Computed values

With DFT-PBEsol, we obtain for Ag2HgGeSe4 (space group I-42m) an energy of formation of -0.2 eV per atom.

Calculations on a (110) slab of Zr₄TiN₅ (space group I4/m) (thickness t = 20.1 Å) with DFT-HSE06 yield a work function of 2.1 eV.

With r²SCAN+D3(BJ)-ATM, we obtain for AlB₂N₂P (space group I-4m2) a volume of 9 Å³ per atom.

Calculations on TaAu₅ (space group C2/m) with EAM (force field) (remark: doubtful: it relaxed to a cell whose proportions differ from the given one's by over 8%) yield a lowest optical phonon at the zone centre (negative if imaginary) of 17.41 cm⁻¹.

Calculations on a neutral Pb-on-Se antisite (next to 4 Pb and 2 Sn) in Pb5Sn2Se7 (space group P-1) (28-atom cell, from the pure elements) with PET-OMat-S (machine-learned potential) yield a defect formation energy of 2.5 eV.

Calculations on a (110) slab of GaSn₂Bi (space group I-42d) (thickness t = 6.8 Å) with MACE-MPA-0 (machine-learned potential) yield a surface energy of 0.4 J/m².

With DFT-r2SCAN, we obtain for Cd substituting for In in InAl5P2As4 (space group Pm) (1 in 4) a lattice constant a of 6.960 Å, a lattice constant b of 3.982 Å, a lattice constant c of 9.896 Å, a mean distance from the doped site to its 4 nearest neighbours of 2.579 Å and a change in volume per atom of -0.169 %.

With DFT-HSE06, we obtain for the (110) surface of Zr4NbPd3 (space group P4/mmm) (12.0 Å film) a density of states within about 0.2 eV of the Fermi level of 0.870 states/eV per atom.

Calculations on Se_Ta⁰ in TaNb₂WSe₈ (space group Pmm2) (supercell of 48 atoms) with r²SCAN+D3(BJ) yield a density of states within about 0.4 eV of the Fermi level of 0.443 states/eV per atom.

With DFT (LDA), we obtain for a sheet of WReS₄ (space group Cm) (number of layers: 1) (remark: doubtful: it includes the strain energy of another functional's geometry) an energy of formation of -0.7 eV per atom.

Calculations on In substituting for Sn (next to 1 Bi and 5 Sb) in Sn5BiSb4 (space group Fmmm) (1 in 15) with DFT-r2SCAN yield a substitution energy of -0.2 eV.

Calculations on Ti₂PtPd (space group Cmmm) with TM yield a density of states within about 0.4 eV of the Fermi level of 1.095 states/eV per atom.

With HSE03, we obtain for In_Yb⁰ in YbCoIn₅ (space group P4/mmm) (supercell of 28 atoms) (remark: doubtful) a density of states within about 0.4 eV of the Fermi level of 0.412 states/eV per atom.

With mBEEF, we obtain for V_Sn⁰ (site 2 of 2) in Sn₃Si₃N₈ (space group C2) (28-atom supercell, elemental reference states) (remark: doubtful: it includes the strain energy of another functional's geometry) a defect formation energy of 6.8 eV.

Calculations on a (11-20) slab of Sc₄InBiN₂ (space group P-6m2) (thickness t = 8.2 Å) with DFT-r2SCAN yield a mean distance to the nearest neighbour of 2.365 Å, a distance between the film's outermost nuclei of 8.161 Å and a shortest distance between two atoms of 2.054 Å.

With rev-vdW-DF2, we obtain for the (110) surface of Ti3Ir (space group Fm-3m) (6.6 Å film) a calculated band gap of 0.0 eV. In the lab, bulk Ti3Ir (A15, Pm-3n) shows a band gap of 0 eV (a metal, no gap).